DFT results

Q: What does PBEsol at r2SCAN's lattice give for C on O's site next to interstitial Li in α-quartz SiO2 (space group P3221) (charge 0, C1 symmetry, local vibrational mode: the 2nd highest of 2 found about its light atoms, in a phonon gap) (remark: its lab check passed, but had no case like this; further local modes may be missing; may lie within the host's longitudinal optical band)?
A: The ν_harm is 889 cm-1.

Task: estimate the rev-vdW-DF2 result for the band of the scissor of SiH2 bonded to two Si (one mode per cell) at the reacting site before the step Cl* + H* → HCl(g) (with one atom from each of two neighbouring top atoms that aren't dimerised (SiH-Cl and SiH-H); each site atom also has an outer H) on H/Si(001)-(2×1) (fully covered apart from the reacting sites) (cell area 2.4 nm²).
Answer: ν̃_harm 874 cm-1